ZrTi4Se8 (R-3m); r2SCAN; formation energy from the elements: -1.4 eV per atom
tetragonal PuMn₂Si₂ (I4/mmm); r2SCAN; formation energy from the elements: -0.6 eV per atom
tetragonal TaNb₆ (I4/mmm); r2SCAN; formation energy from the elements: 0.0 eV per atom
hexagonal ScFe₃Si₂ (P6/mmm); r2SCAN; formation energy from the elements: -0.5 eV per atom